{"compound": "gaseous GeCl3(OiPr)", "system": "name: trichloro(isopropoxy)germane", "method": "G0W0@ωB97X-D3(BJ)//ωB97X-D3(BJ)", "remark": "not checked against measurements", "IE of occupied level 16, numbered from the top with degenerate levels merged [eV]": 22.9, "IE of occupied level 17, numbered from the top with degenerate levels merged [eV]": 25.0, "IE of occupied level 18, numbered from the top with degenerate levels merged [eV]": 25.3, "IE of occupied level 19, numbered from the top with degenerate levels merged [eV]": 26.5, "IE of occupied level 20, numbered from the top with degenerate levels merged [eV]": 31.3}